Ba2ScNbO6 in P4/mmm
functional: PBEsol
volume: 13.8 Å³ per atom

Cu12Sn3Sb in Pmm2, -1.5% biaxial strain in the (001) plane
functional: PET-OMat-S (machine-learned potential)
volume: 14.5 Å³ per atom

BaPbSn2O6 in P4/mmm, +1.6% biaxial strain in the (001) plane
functional: SevenNet-0 (machine-learned potential)
volume: 14.7 Å³ per atom

ScAl5N6 in C2/m, -1% uniaxial strain along [010]
functional: PBEsol
volume: 8.8 Å³ per atom

ordered PbZr0.5Ti0.5O3 in P4/mmm, at 7.5 GPa
functional: LDA
volume: 12.4 Å³ per atom

CdSnSi2O7 in C2
functional: revPBE
volume: 12.6 Å³ per atom

PbSnSSe in R3m, at 2 GPa
functional: PET-OMAD-S (machine-learned potential)
volume: 25.1 Å³ per atom

tetragonal lithium indate
functional: PET-OMAD-S (machine-learned potential)
volume: 10.9 Å³ per atom